{"formula": "KHSO3", "sg": "P-1", "xc": "DFT (LDA)", "remark": "doubtful", "directionally averaged hole effective mass (harmonic mean) [m0]": 5.629}
{"formula": "SrMgCu2", "sg": "P4/mmm", "xc": "PET-OMat-S (machine-learned potential)", "E_f [eV atom⁻¹]": 0.00}
{"formula": "CaZnOS", "sg": "P63mc", "xc": "SevenNet-0 (machine-learned potential)", "cell volume per atom [Å³/atom]": 17.7}
{"formula": "BeHgSiGeAs4", "sg": "P2", "case": "2 + 2 superlattice", "xc": "DFT (PBEsol)", "E_f [eV atom⁻¹]": -0.05}
{"formula": "Zr4Mn", "sg": "I4/m", "xc": "BEEF-vdW", "N(E) within ~0.4 eV of EF [states/eV per atom]": 1.181}
{"formula": "Rh3Fe", "sg": "P63/mmc", "xc": "PBEsol+DMFT", "largest persistent d-electron local moment in the paramagnet [Bohr magnetons]": 2.309, "maximum instantaneous local moment of a d shell [Bohr magnetons]": 2.693}
{"formula": "NbP2", "sg": "C2/m", "xc": "DFT (r2SCAN)", "nearest-neighbor distance averaged over P atoms [Å]": 2.398}
{"formula": "Zr2CN", "sg": "P4/mmm", "case": "1 + 1 superlattice", "xc": "DFT (LDA)", "N(E) within ~0.4 eV of EF [states/eV per atom]": 0.262}